Cu₂Te₃Y (space group C2/m) by HSE06 hybrid DFT → calculated band gap with SOC 0.00 eV
Sn₂Sr (space group P6₃mc) by r2SCAN meta-GGA → calculated band gap with SOC 0.00 eV
Ir₂Pt₃V₃ (space group Immm) by r2SCAN meta-GGA → calculated band gap with SOC 0.00 eV
Pd6PtCu5 (space group Cmmm) by r2SCAN meta-GGA → calculated band gap with SOC 0.00 eV